Calculated properties

CaMnC (space group #129) was studied in r2SCAN+rVV10, where its net magnetic moment μ equals 0.0 μB per atom.